Calculated properties

HSE06 on r2SCAN geometries predicts that a Zn atom (with a share of the trapped electrons; neighbours O at 1.97, 2.04 and 2.12 Å; nearest metal Ga at 2.55 Å; 1.8 Å from the defect) at an O vacancy (charge 0; the missing O was bonded to 2 Ga and 2 Zn; nearest metals Ga at 1.5 Å, Zn at 1.8 Å, Zn at 1.9 Å, Ga at 2.4 Å and Zn at 3.5 Å) in amorphous InGaZnO4 (cooled at 3 K/ps) (remark: such values missed their lab check; a learned potential made the glass) has a ⁶⁷Zn quadrupole coupling C_Q (eQV_zz/h) of 21.4 MHz and an EFG tensor asymmetry of 0.65.